formula, functional, result
Al₄Ga₂₆In₆N₃₆ doped with barium, "HSE06 with charge correction, and PBE+U band edges corrected to HSE06", level above the valence edge 1.141 eV
carbon–germanium complex in Ga₃₃In₃N₃₆, VASP (HSE06 on PBE+U geometries), level above the valence edge 0.2242 eV; barrier to hole capture 0.0115 eV; luminescence energy 2.31 eV; radiative electron capture coefficient 4.90 10⁻¹³ cm³/s
C in Al12Ga24N36, VASP (PBE), level above the valence edge 0.6267 eV; barrier to hole capture 0.117 eV; DLTS peak temperature 277 K
Ga₃₀In₆N₃₆ doped with carbon, "HSE06 with charge correction, and PBE+U band edges corrected to HSE06", level above the valence edge 1.048 eV; luminescence energy 1.21 eV
Al₈Ga₂₈N₃₆ doped with arsenic, VASP (PBE+U), level above the valence edge 0.3470 eV; log10 of the hole capture coefficient -6.44 cm³/s; DLTS peak temperature 166 K; luminescence energy 3.14 eV
GaN doped with arsenic, VASP (PBE+U), level above the valence edge 0.2697 eV; barrier to hole capture 0.00325 eV; log10 of the hole capture coefficient -6.29 cm³/s
arsenic–magnesium complex in GaN, VASP (PBE+U), level above the valence edge 0.8948 eV; barrier to hole capture 0.265 eV; log10 of the hole capture coefficient -7.62 cm³/s; luminescence energy 2.08 eV
Ca defect in Ga₁₈In₁₈N₃₆ (layer thickness 10 nm), VASP (HSE06 on PBE+U geometries), level above the valence edge 0.5262 eV; barrier to electron capture 0.221 eV; log10 of the SRH lifetime -6.94 s; internal quantum efficiency at 1000 A/cm² 44.1 %